Computed values

- zinc blende InP, Ni_In center, charge -1, 2 unpaired electrons: r2SCAN Ni off-centering distance d_off 0.09 Å